First-principles data

V8Mo4Cr (No. 12) / DFT-r2SCAN / modulus of rigidity (G): 46 GPa / elastic modulus: 128 GPa